Calculated properties

We ran TASK on r2SCAN geometries on InGaZnO4 (R3m) with V on 11.1% of the In sites (1.4×10²¹ cm⁻³) (crystal with Ga and Zn in separate layers, periodic array of neutral dopants, at the undoped r2SCAN lattice, site symmetry m, no spin-orbit coupling) (remark: not checked against measurements; another form is close in energy, and other methods may prefer it; the relaxation didn't fully converge) and found that its V character of the CBM is 2.5 % and its exchange splitting of the conduction band minimum (minority minus majority spin) is 0.014 eV.